Simulation summary

When MoBr4* → MoBr3* + Br* on Mo(110) precovered with 10.7 Si/nm² (1.12 nm² cell) is calculated with harmonic transition-state theory on r2SCAN+rVV10//rev-vdW-DF2 (remark: the same calculation in rev-vdW-DF2 missed its lab check on clean surfaces' barriers; no saddle was found on the path; may be too fast, as any rise to the separated fragments isn't counted), the log10 of the forward rate constant in s⁻¹ at 200 °C is 13.0, the log10 of the forward rate constant in s⁻¹ at 300 °C is 13.1, the log10 of the forward rate constant in s⁻¹ at 400 °C is 13.1 and the log10 of the fraction of gas-phase collisions with the surface that lead to reaction at 300 °C is 0.0.
When an In atom (with a share of the trapped electrons; neighbours O at 2.15, 2.16, 2.17 and 2.39 Å; nearest metal In at 2.96 Å; 2.18 Å from the defect) at an O vacancy holding one H (charge -1; as H on metal; the missing O was bonded to 3 In; nearest metals In at 1.8 Å, In at 2.2 Å, In at 2.2 Å, In at 2.9 Å and In at 3.6 Å) in amorphous indium gallium zinc oxide with an atomic ratio of In:Ga:Zn = 10:1:1 is calculated with r2SCAN ΔSCF (remark: not checked against measurements; a learned potential made the glass; it may ionize in a larger cell; metals trap two of the electrons, and in HSE06 such forms are almost never as stable as charge +1; without the cell's charged background, about 0.2 eV higher per unit of positive charge), the core-electron binding energy shift ΔCEBE of In 3d from the In mean in the defect-free film is -0.51 eV.
We ran rev-vdW-DF2//r2SCAN+rVV10 on the reaction O-H* + AlH3(NEtMe2) → O-AlH2(NEtMe2)* + H2 (first ligand exchange) on OH-terminated α-cristobalite SiO2(101) with 4.9 OH nm⁻² as single silanols (1.63 nm² cell) (remark: not checked against measurements) and found that its pre-reaction adsorption energy (negative = energetically favorable) is -0.84 eV, its ΔE_rxn (separated reactants → separated products) is -2.11 eV, its relative energy of the adsorbed product state before desorption (separated reactants = 0) is -2.19 eV and its desorption energy of the gaseous byproduct is 0.08 eV.
When a neutral O atom on As's site in bare GaAs(111)A-(2×2) (1.66 nm² cell) is calculated with rev-vdW-DF2//r2SCAN+rVV10 (remark: r2SCAN+rVV10 missed its lab check; includes a rearrangement of the surface; its electronic state is in doubt), the energy change on moving the atom from the sixth atomic layer to a fourfold second-layer site, negative if favourable is -0.13 eV.
When an In atom (bonded to 6 O at 2.07 to 2.29 Å) in amorphous ternary oxide containing indium and gallium in a mole ratio of 1 to 5 (defect-free, quenched sample 8) is calculated with HSE06 on r2SCAN geometries (remark: such values missed their lab check, which had only other elements; a learned potential made the glass), the ¹¹⁵In quadrupole coupling C_Q (eQV_zz/h) is -268 MHz.
When a Ga atom (bonded to 4 O at 1.81 to 1.95 Å) in Ga2O3 (amorphous) (defect-free, quenched sample 5) is calculated with DFT-r2SCAN (remark: such values missed their lab check; a learned potential made the glass), the ⁷¹Ga NMR quadrupolar coupling parameter C_Q is -23.5 MHz and the quadrupolar asymmetry parameter ηQ is 0.66.
When an O atom (neighbours Ga at 1.91 Å (which has 5 O), Zn at 1.96 Å (4 O), Zn at 1.97 Å (4 O), Zn at 2.29 Å (4 O)) in amorphous ternary oxide containing gallium and zinc in a mole ratio of 1 to 1 (defect-free, quenched sample 3, 1 eV broadening, energy scale calibrated to ZnO's measured peak) is calculated with r2SCAN with half a core hole (remark: such values missed their lab check; a learned potential made the glass), the O K-edge absorption onset at a cross section of 0.25 Mb is 532.23 eV, the E_centroid (O K-edge XAS, 528–548 eV) is 538.71 eV and the photon energy at the only peak of the oxygen K-edge X-ray absorption spectrum is 535.7 eV.
We ran DFT-HSE06 on W incorporated on the Ga sublattice in GaAs (in its lowest form at each charge) (remark: the spin is unsure) and found that its donor level (0/+) above Ev is 0.93 eV, its d(ET − EV)/dp, +1/0 level is -13 meV/GPa and its pressure coefficient of the energy separation from the (+1/0) level up to the CBM is 130 meV/GPa.
We ran DD-PBE0 on HSE06 geometries on an Au–Mn defect pair (Au_Si–Mn_i) in Si (charge 0, spin 2, about Cs symmetry, nucleus: Si with 3 Si at 2.33 to 2.38 Å, 1 Au at 2.47 Å and 1 Mn at 2.73 Å, 2.73 Å from the atom with the most spin, mean of 2 alike) (remark: sensitive to the k-mesh; the isotropic part lacks core polarization) and found that its ²⁹Si Fermi contact term is 14.1 MHz and its anisotropic ²⁹Si hyperfine constant b (A∥ = a + 2b) is 3.72 MHz.
When a Ga atom (bonded to 4 O; 2.71 Å from the defect) at an O vacancy holding two H (charge 0; as two H on metals; the missing O was bonded to 3 Ga; nearest metals Ga at 1.7 Å, Ga at 1.9 Å, Ga at 2.1 Å, Zn at 2.9 Å and Ga at 3.0 Å) in amorphous ternary oxide containing gallium and zinc in a mole ratio of 5 to 1 is calculated with HSE06 on r2SCAN geometries (remark: such values missed their lab check; a learned potential made the glass), the ⁷¹Ga NMR quadrupolar coupling parameter C_Q is -9.1 MHz.
When a surface Hf atom (bonded to 5 O, and to C of the adsorbate; 0.7 Å below the adsorbate-free surface's top heavy atom) beside intact adsorbed InMe3 on bare, unpassivated (001) surface of the monoclinic polymorph of HfO2 (coverage 0.95 per nm²) is calculated with PBEsol ΔSCF on r2SCAN+rVV10 geometries (remark: its lab check passed, but had no case like this; the surface is metastable, as it has a lower form; less sure for a transition metal in a compound), the XPS chemical shift of Hf 4f7/2 from the substrate component is 0.02 eV.
When the reaction N-H* + SiCl4 → N-SiCl3* + HCl (first ligand exchange) on AlN(10-10) with NH2 on every surface Al and H on every surface N, one per atom (0.93 nm² cell) is calculated with ωB97M-V//r2SCAN+rVV10 (remark: r2SCAN+rVV10 missed its lab check on barriers; the saddle may be that of another motion), the activation barrier from the adsorbed state is 0.61 eV, the transition-state energy relative to the separated reactants is -0.46 eV, the activation energy of the reverse reaction starting from an intermediate is 0.51 eV and the ΔE‡_overall, largest rise from any state to a subsequent one, desorption step included is 0.82 eV.
We ran DFT-r2SCAN on GB diffusion of Cu in the Σ5 (210)[001] symmetric tilt GB of fcc Ir (remark: this method missed its lab check) and found that its Ea along [001], with any defect formation energy included is 2.23 eV, its Ea along [1-20], with any defect formation energy included is 2.85 eV, its activation energy difference relative to bulk diffusion, along the easiest direction is -1.79 eV and its Qgb − Qv + E_seg (minimum over directions, E_seg < 0 for segregation) is -2.01 eV.
We ran optB88-vdW//rev-vdW-DF2 on adsorbed SiH2CH3 on Si-terminated TaSi2(10-12) carrying 9.2 pre-adsorbed Cl per nm² (1.53 nm² cell) (remark: the same calculation in rev-vdW-DF2 missed its lab check on clean surfaces; the surface itself rearranges; the layer rearranges into a higher form than its reference, and a lower one may exist; an adsorbed state may be short-lived; the layer has a lower arrangement that the search missed; may include a further rebuilding of the surface; the layer is metastable) and found that its ΔEf (vs. CH4(g), SiH4(g), H2(g)) is 0.74 eV and its adsorption energy relative to that on the clean surface (positive = destabilized) is 1.36 eV.
When a Cd–Li defect pair (Cd_Ga–Li_i) in GaN (in its lowest form at each charge) is calculated with DFT-HSE06 (remark: it may have changed its form; not checked against measurements), the thermodynamic transition level ε(+1/0) relative to the valence band maximum under +2% biaxial strain in the (001) plane is 0.059 eV.
When a free-standing (001) slab of polar orthorhombic (Pca21) Hf0.5Zr0.5O2 with 6 cation layers (polar axis c, Hf and Zr in alternate planes, with 1 × (O replaced by N on the positive face and H⁺ added on the negative face) per 26 Å² cell) is calculated with r2SCAN+rVV10 (remark: not checked against measurements), the magnitude of the in-plane relative cation–anion displacement in the middle of the slab is 0.012 Å.